Crystal; Symmetry; System; Theory; Remark; Result
Tm3MgRh4; R-3m; gap: HSE06, wavelength: 193, period: 100, width: 30, height: 150; r²SCAN, with independent particles; -; "refractive index n of the film at 193 nm 1.66; film extinction coefficient at 193 nm 1.98"
ordered Mg0.5Cd0.5Te; P-4m2; (1 0 0) surface; r²SCAN+rVV10; -; γ_surf 0.42 J m⁻²
ordered Mg0.5Zn0.5Se; P-4m2; -; HSE06; -; calculated energy band gap 2.95 eV
Cd3BeS4; I-42m; -; r²SCAN+rVV10; -; volume per atom 21.8 Å^3/atom
ScNbO2(SeO3)2; P21/c; -; derived from AMSET without the carriers' screening of phonons (r²SCAN's bands fitted to HSE06's, with spin-orbit coupling), and from the phonons' Boltzmann equation (r²SCAN); -; ZT_max (n-type, T = 900 K, κ_ph scaled from 300 K) 0.0216
YPd2O4; I41/a; -; r2SCAN; -; volume per atom 11.8 Å^3/atom
La4Cu; I4/m; (1 1 0) surface; r2SCAN; -; γ_surf 0.77 J m⁻²
PdSnSe2; Pmn21; -; r²SCAN+rVV10; -; formation energy -0.43 eV/atom
ZnHfN2; P3m1; -; HSE06; -; calculated direct band gap 3.78 eV
Pb6Te5; C2/m; spin polarisation off; r²SCAN+rVV10; -; formation energy -0.32 eV/atom
Zr3Co8Cu; R3m; wavelength: 633, thickness: 10; r2SCAN; -; "smallest principal plasma frequency ħω_p 2.38 eV; plasma frequency anisotropy ω_p,mid/ω_p,max along the principal axes 1; reflectivity R(λ = 633 nm) 59 %; −ε_1/ε_2 at 633 nm 0.10; color coordinate L* 80; CIE a* 1"
Co5Ga; C2/m; -; r2SCAN; -; bulk modulus 189 GPa
Ti2NbSn; Fm-3m; (2 1 0) surface; r2SCAN; -; electron work function 3.83 eV
ThMg; Pm-3m; -; r²SCAN, for the best-conducting or the mean polarisation; above a zero of ε1 at 0.57 eV that is too damped to count; lowest plasmon energy for the most conductive or the average polarisation 12.57 eV
AgHg2AlSe4; I-4; wavelength: 940, thickness: 600, diameter: 5, bias: 1.2, gap: HSE06, bands: hse06; a photodiode's simulation (drift-diffusion, with HSE06's gap and carriers and r²SCAN's spectrum); -; "PD bandwidth 21.99 GHz; quantum efficiency η at λ = 940 nm 93 %; bandwidth-efficiency product 20.38 GHz; saturation current density J_sat 6260.6 A/cm²"
AgHg2GaSe4; I-42m; -; r2SCAN; -; "rigidity modulus 15 GPa; Young's modulus (Y) 42 GPa"
Fe2MnGe; Fm-3m; -; r2SCAN; -; "rigidity modulus 63 GPa; Young's modulus (Y) 163 GPa"
Rb6AlSb3; P21/m; -; r2SCAN; -; bulk modulus 14 GPa
Tl2BeSnTe4; I-42m; -; r²SCAN+rVV10; -; volume per atom 30.7 Å^3/atom
PbPr2Se4; I-42d; (112) surface; r²SCAN+rVV10; -; γ_surf 0.68 J m⁻²
LiY4Ni3; I4/mmm; -; r²SCAN, from the Fermi surface; -; mean free-carrier plasma frequency ω_pl 4.00 eV
Ca7Ge3N2; Cmmm; -; HSE06; -; calculated energy band gap 0.00 eV
Ta4C3; R3m; -; r2SCAN; -; "unscreened plasma frequency ω_p from the r²SCAN functional 2.00 eV; 300 K resistivity of 8-nm-wide square nanowires calculated with the r²SCAN functional 100.3 μΩ cm; ρ_ph(77 K) from Ziman's formula with r2SCAN 8.36 μΩ cm; Drude mean free time of electrons at room temperature from the r2SCAN functional 18.9 fs; r2SCAN phonon-limited TCR at room temperature 0.426 % per K; r2SCAN electrical resistivity anisotropy ratio (max/min) 1.45"
Cu2CdSnTe2S2; Fmm2; -; r2SCAN; -; "λ (r2SCAN, 0.05 holes/atom) 0.139; r2SCAN logarithmically averaged phonon energy ħω_log at a doping of 0.05 holes per atom 9.5 meV; anisotropic T_c at a doping of 0.05 holes per atom (r2SCAN) 0.0 K; superconducting critical temperature T_c at a hole concentration of 0.05 per atom in r2SCAN 0.0 K"
In3O3(BO3); Cm; -; an optimally tuned hybrid (PBE-based, with a spin-orbit correction); -; calculated E_g^dir − E_g (optimally tuned hybrid) 0.10 eV
BaSn2O3; C2/c; -; r2SCAN; -; "rigidity modulus 18 GPa; Young's modulus (Y) 48 GPa"
AuCu3-type YIn3; -; -; r2SCAN; -; "electrical resistivity of a square nanowire 8 nm wide at room temperature (r2SCAN, with any SOC correction) 28.4 μΩ cm; Drude momentum relaxation time of electrons at room temperature in r2SCAN, with any spin-orbit coupling correction included 8.5 fs; electron-phonon resistivity at 77 K in the Ziman approximation 2.66 μΩ cm; unscreened plasma frequency (r2SCAN, spin-orbit corrected where applicable) 6.56 eV; (1/ρ)(dρ/dT) of the phonon-limited resistivity at room temperature in r2SCAN with any SOC correction 0.347 % per K; resistivity anisotropy ρ_max/ρ_min (r2SCAN, with any spin-orbit correction) 1.00"
La5B2O2N4; C2/m; gap: HSE06, wavelength: 248, period: 100, width: 30, height: 150; Meep, on PBEsol; -; "extinction ratio of the wire grid at 248 nm 27.9 dB; transmittance of the wire-grid polariser at a wavelength of 248 nm 47 %"
FeRh4Ga3; P4/mmm; -; r2SCAN; -; "plasma frequency anisotropy ω_p,mid/ω_p,max along the principal axes 1; total solar absorptance of a smooth, flat surface 46 %; T_vis (daylight, 200 nm thick film) 0.00 %; −ε_1/ε_2 at 555 nm 0.00; reflectivity R(λ = 555 nm) 50 %; variation of reflectance R with polarisation at 555 nm 4 points"
KEr4Ge4; Pnma; (0 0 1) surface; r2SCAN; -; γ_surf 0.83 J m⁻²
Ca5ZnO6; C2/m; -; r²SCANh; -; low-frequency dielectric constant 40.6
TiTa6W5; Immm; (123) surface; r2SCAN; -; γ_surf 2.91 J m⁻²